With DFT-PBEsol, we obtain for ordered Mg0.5Zn0.5O (Pmc21, orthorhombic) an E_form of -2.11 eV/atom.